DFT results

At the dielectric-dependent range-separated hybrid r²SCAN level, a complex of Mo-site vanadium and a neighboring hydrogen adatom in freestanding single-layer 2H-MoTe2 shows a most stable charge with Fermi level in mid gap of 0.00 e, a highest stable charge of 1 e and a lowest stable charge of -1 e.

According to r²SCAN + spin-orbit coupling, monoclinic BaAs3 in C2/m, monoclinic (r2SCAN structure, axes c < b < a) (remark: without dispersion, so weakly bound layers or chains may lie too far apart; its Fermi surface is small, so slight doping could change this greatly; it has a gap, or nearly one, in some functional, so may be no metal) has a product ρλ of resistivity and mean free path (constant mean free path, from the conductivity's mean over directions) of 403 ×10⁻¹⁶ Ω m².

At the transition-state theory on HSE06-D3(BJ)//r²SCAN+rVV10 level, the etch step (*Si)2(*SiH)SiH + HF(g) → (*Si)2SiHF + *SiH2 (HF breaking the Si-Si dimer bond) on Si(100)-(2×1):H with one H on each dimer atom (1.18 nm² cell) (remark: r2SCAN+rVV10 missed its lab check on barriers) shows a log10 of the rate of crossing the barrier in s⁻¹ (from the gas at 1 Torr, per free site, 25 °C) of -20.1, a log10 of the rate of crossing the barrier in s⁻¹ (from the gas at 1 Torr, per free site, 250 °C) of -10.0, a log10 of the rate of crossing the barrier in s⁻¹ (from the gas at 1 Torr, per free site, 600 °C) of -4.5, a log10 of the rate constant of crossing the barrier in s⁻¹ (from the adsorbed state, 25 °C) of -13.7 and a log10 of the rate constant of crossing the barrier in s⁻¹ (from the adsorbed state, 250 °C) of -2.6.

At the optB86b-vdW on r²SCAN geometries level, a neutral vacancy on the N sublattice in hexagonal TaN in P-6m2, hexagonal (remark: not checked against measurements; may not be converged with the cell's size) shows a formation energy (against N2) of 5.05 eV.

At the DFT-r2SCAN level, an In atom (bonded to 6 O; 3.95 Å from the defect) at an O vacancy (charge +2; the missing O was bonded to 3 In; nearest metals In at 2.3 Å, In at 2.4 Å, In at 2.5 Å, In at 2.8 Å and Ga at 3.7 Å) in amorphous indium gallium oxide with an atomic In:Ga ratio of 3:1 (remark: such values missed their lab check, which had only other elements; a learned potential made the glass; the sign means little, as η is near 1) shows a quadrupole coupling C_Q of ¹¹⁵In of -104 MHz and a field-gradient asymmetry η of 0.97.

According to vdW-DF2, C2H4 adsorbed on the bare (110) facet of Mo (coverage 0.89 per nm², intact) (remark: the same calculation in r2SCAN+rVV10 missed its lab check; at best metastable, as a reacted form is lower in r2SCAN+rVV10) has an adsorption energy (negative if bound) of -0.73 eV.

At the optB88-vdW//r²SCAN+rVV10 level, bis(cyclopentadienyl)dimethylhafnium adsorbed on a full inhibitor layer of butylphosphonic acid (bound by BuPO3H2 + OH* → PC4H10O3* + H2O; 3.4 per nm²) on amorphous SiO2 with 4.1 OH per nm² (1.45 nm² cell) (remark: not checked against measurements; one patch of a glass that a learned potential made; the slab has a lower form) shows a molecular adsorption energy (negative if bound) of -1.10 eV.

At the a collision-limit estimate on ωB97M(2)//PBE0-D3(BJ) level, the gas-phase reaction Zn(OEt)2 → Zn(OEt) + OEt (remark: not checked against measurements) shows a log10 of an upper bound on the high-pressure rate constant in s⁻¹ (200 °C) of -19.0, a log10 of an upper bound on the high-pressure rate constant in s⁻¹ (300 °C) of -12.2 and a log10 of an upper bound on the high-pressure rate constant in s⁻¹ (400 °C) of -7.3.

According to HSE06 on r²SCAN geometries, an extra Zn atom in amorphous CaMgSi2O6 (charge +1, Fermi level at mid-gap, mean over cells' lowest sites) (remark: not checked against measurements; a learned potential made the glass) has a solution energy (against a free Zn atom) of 0.25 eV.

According to transition-state theory on optB88-vdW//r²SCAN+rVV10, HfCl4 adsorbed on a full inhibitor layer of trichloro(propyl)silane (bound by Si(nPr)Cl3 → SiC3H7Cl2* + Cl*; 2.0 per nm²), less one molecule per cell, on clean copper (111) surface (1.48 nm² cell, gas at 10 Pa) (remark: not checked against measurements; with estimated vibrations) has a log10 of the equilibrium fractional coverage by the intact molecule, ignoring reactions (250 °C) of -1.4.

According to DFT-r2SCAN, self-trapped holes (peroxide, charge state +2) in amorphous In-Zn-O (In:Zn = 1:5) (on atoms within a few Å of an O site at the top of the valence band, originally bonded to Zn at 1.88 Å, Zn at 2.01 Å, Zn at 2.06 Å, Zn at 2.09 Å) (remark: a learned potential made the glass; not checked against measurements, and a related check on crystals missed; one site in one model; the holes would rather be in the valence band) has a transition level below conduction band (+2/0) of 0.97 eV and a transition level above valence band (+2/0) of -0.11 eV.

According to LAK on r²SCAN geometries, Bi-substituted SiGe (F-43m, 3.7% Bi occupancy on the Ge site, 8.7×10²⁰ cm⁻³) (ordered alloy, periodic array of neutral dopants, at the undoped r2SCAN lattice, no spin-orbit coupling) (remark: the same calculation in HSE06 missed its lab check) has a calculated change in the band gap (undoped host with as many electrons in jellium) of -0.004 eV, an optical effective mass (undoped host with as many electrons in jellium) of 0.385 m_e and a unscreened plasma energy (undoped host with as many electrons in jellium) of 1.76 eV.

At the rev-vdW-DF2//r²SCAN+rVV10 level, the reaction aniline → NHPh* + H* (by N-H scission) on OH-terminated disordered RuO2 layer on Ru(0001) at 3.8 OH/nm², modelling native ruthenium oxide (1.57 nm² cell) (remark: not checked against measurements; its electronic state is in doubt; one patch of a glass that a learned potential made) shows a reaction energy (from the separated reactants to the adsorbed products, with the surface annealed) of -0.71 eV.

At the a mean-field microkinetic model on r²SCAN+rVV10//rev-vdW-DF2 (worse than guessing on published processes) level, thermal ALD of RhSi on Si-terminated MnP-type RhSi(011) (axes b < a < c) from Rh(Me-amd)(CO)2, then SiH2I2 (doses: 10 Pa for 2 s then 100 Pa for 10 s, with 5 s purges, Me-amd: N,N'-dimethylacetamidinate) (remark: this model missed its lab check; growth from the precursor alone may be false; the precursor already loosens a ligand as it lands; the model has no sink for the precursor's carbon, so any that stays limits growth; unlimited, CVD-like growth from an endless supply of gas, off the film's composition, with solid C favoured) shows a net Rh growth per cycle (300 °C) of 28 atoms/nm², a net Si growth per cycle (300 °C) of 0.35 atoms/nm², a net Rh growth per cycle (400 °C) of 1600 atoms/nm² and a net Si growth per cycle (400 °C) of 7.3 atoms/nm².

At the DFT-r2SCAN level, a Ga atom (bonded to 4 O; 3.38 Å from the defect) at an O vacancy holding one H (charge +1; as H on metal; the missing O was bonded to 2 In, 1 Ga and 1 Zn; nearest metals In at 2.0 Å, Zn at 2.2 Å, In at 2.8 Å, Ga at 3.3 Å and Ga at 3.5 Å) in a-InGaZnO4 (cooling rate 270 K/ps) (remark: not checked against measurements; a learned potential made the glass; includes a lasting rearrangement of the glass; without the cell's charged background, about 0.2 eV higher per unit of positive charge; with the core hole its sign may differ) shows an initial-state Ga 1s binding-energy shift (relative to its element's mean in the defect-free film) of 0.04 eV and an initial-state Ga 1s binding-energy shift (relative to the same atom without the defect) of -0.06 eV.

According to r²SCAN+rVV10, P replacing N at the 180° (11-20) DW in wurtzite-phase AlN (the armchair inversion boundary, charge 0, one defect per 107 Å² of wall, wall moving held flat) (remark: not checked against measurements) has a barrier for the wall to step through the defect (easier direction) of 1.835 eV, a barrier for the wall to step through the defect (harder direction) of 1.835 eV, a highest overall climb for the wall to pass the defect (easier direction) of 2.237 eV, a highest overall climb for the wall to pass the defect (harder direction) of 2.237 eV and a barrier for the same area of wall without the defect of 2.042 eV.

According to optB88-vdW//rev-vdW-DF2, a (1 1 0)-oriented tetragonal Mo5Si3 surface in I4/mcm, tetragonal (outer planes as cut: Mo2/Si/Mo2/Si2 at depths of 0.0/0.9/1.0/2.1 Å, axes: 9.7 × 9.7 × 4.9 Å) (remark: not checked against measurements) has a surface energy (at mid-range chemical potentials) of 3.14 J/m².

According to DD-PBE0 on r²SCAN geometries, Al_i in amorphous HfSiO4 (charge +3, mean over cells) (remark: not checked against measurements; a learned potential made the glass) has a barrier to migrate 10 Å from its lowest site of 3.34 eV.

According to ωB97M-V//ωB97X-D3(BJ), gaseous Cr(CO)2 (name: dicarbonylchromium) (remark: spin-contaminated) has a ground-state spin multiplicity of 5.

At the transition-state theory on RPBE//r²SCAN+rVV10 level, the reaction 2 N (adatoms) → N2(g) (desorption of a group V dimer) at two adatoms in neighbouring hollows (bare N and bare N) on clean GaN(0001) with N adatoms, strained by +1.5% in its plane (not counting the cost of moving one adatom there from the 2×2 pattern, 1.08 nm² cell) (remark: not checked against measurements; a spin crossing wasn't calculated; its electronic state is in doubt) shows a log10 of the rate constant of crossing the barrier in s⁻¹ (700 °C) of 1.0, a log10 of the rate constant of crossing the barrier in s⁻¹ (900 °C) of 3.2 and a log10 of the rate constant of crossing the barrier in s⁻¹ (1100 °C) of 4.7.

According to r²SCAN-D4/SMD//B3LYP-D4 with no outer waters, the aqueous conversion of [Ru(NH2OH)2(H2O)4]³⁺ (octahedral, doublet, ligand bound by 1 O on N and 1 amine N, protonated at O on N and amine N) to [Ru(NH2OH)2(H2O)4]³⁺ (octahedral, doublet, ligand bound by 2 amine N, protonated at O on N ×2) (ligand, in any protonation state: hydroxylamine) (remark: not checked against measurements) has a standard Gibbs energy change at 25 °C of 11.2 kJ/mol.

According to r²SCAN + Boltzmann transport with electron-phonon scattering, L12 TiPd3 (remark: this method missed its lab check; may not be converged) has a phonon-limited resistivity at 295 K of 12.8 μΩ cm and an electron mean free path at 295 K, as ρλ over the phonon-limited resistivity of 24.5 nm.

According to rev-vdW-DF2, adsorbed CCHCHC on Rh(111) with preadsorbed I at 3.0 atoms/nm² (1.01 nm² cell) has a net Bader charge on the adsorbate of -0.64 e, a work function change on adsorption of -0.24 eV and a highest harmonic wavenumber of the adsorbate of 3064 cm-1.

According to DFT-PBEsol, a foreign Cd atom on the (111) crystal face of cubic Ni in Fm-3m, cubic (unreconstructed, with the B step (close-packed, with a triangular microfacet), on the vicinal (332) surface with terraces 11.3 Å wide, one Cd per 7.3 Å of step, with Cd in place of a top-layer Ni atom at the step's foot) (remark: converged only to about 0.04 eV) has a change in the work function from the clean surface's of -0.02 eV.

At the CCSD(T)//ωB97X-D3(BJ) level, the gas-phase DI channel e⁻ + GeFI2 → 2e⁻ + GeFI⁺ + I (remark: not checked against measurements) shows a thermochemical threshold energy at 0 K of 10.14 eV.

At the RPBE on rescaled rev-vdW-DF2 geometries level, Ag substituting for one Al atom in the outermost atomic layer of Al-terminated Al3Ti(110) (remark: the same calculation in rev-vdW-DF2 missed its lab check on pure metals) shows a substitution energy (Ag taken from solid Ag, Al returned to solid Al) of 0.40 eV and a segregation energy (from the like site 5.4 Å deep, negative if this site is favored) of -0.63 eV.

According to rev-vdW-DF2, the reaction 1/2 [RuCl4]2(g) → Ru(s) + 2 Cl2(g) (remark: this method missed its lab check, putting depositions too far uphill) has an electronic reaction energy of 2.06 eV, a reaction free energy with each gas at 1 bar (200 °C) of 1.12 eV, a reaction free energy with each gas at 1 bar (300 °C) of 0.94 eV and a reaction free energy with each gas at 1 bar (400 °C) of 0.76 eV.

According to rev-vdW-DF2, the band of the less bonded N-H stretch of hydrogen-bonded NH2 bonded to Al (one mode per cell) at the reacting site after the step N-H* + SiMe3(NMe2) → N-SiMe3* + HNMe2 on AlN(10-10) with 1 ML NH2 atop surface Al and 1 ML H atop surface N (one per site) (0.9 nm² cell) (remark: the product may have lower forms) has a harmonic wavenumber of 3482 cm-1.

According to r²SCAN+rVV10 on rescaled r²SCAN geometries, the V_N–H complex in orthorhombic MoN in Pnma, orthorhombic (H next to 6 Mo) (remark: not checked against measurements) has a binding energy of interstitial H to the vacancy (positive if they attract, without zero-point energy) of 2.21 eV and a binding energy of interstitial H to the vacancy (positive if they attract, with zero-point energy from r2SCAN) of 2.34 eV.

At the DFT-r2SCAN level, a Mg interstitial in monoclinic HfO2 in P21/c, monoclinic (in the lowest form on its migration path) (remark: a rival form or path lies close; not checked against measurements) shows a lowest principal value of the elastic dipole (positive if it expands the crystal) (charge +2, Fermi level at the valence band top) of -1.8 eV, a middle principal value of the elastic dipole (positive if it expands the crystal) (charge +2, Fermi level at the valence band top) of 9.7 eV and a highest principal value of the elastic dipole (positive if it expands the crystal) (charge +2, Fermi level at the valence band top) of 17.6 eV.

At the DFT-r2SCAN level, a H interstitial in hexagonal Zr in P63/mmc, hexagonal (most stable site without zero-point energy, H next to 4 Zr) (remark: rough, from a coarse k-mesh) shows a relaxation volume of 3.3 Å³.

At the PBE0-D3(BJ)//ωB97X-D3(BJ) level, the gas-phase oxidative addition Mo(CH2CHCH2)Cp(CO) + H2O → MoH(CH2CHCH2)Cp(OH)(CO) (remark: the same calculation in ωB97M-V missed its lab check on activation energies; part of the path wasn't followed, so the barrier may be higher) shows an activation enthalpy at 298 K (from separated reactants, singlet path) of 18.9 kJ/mol.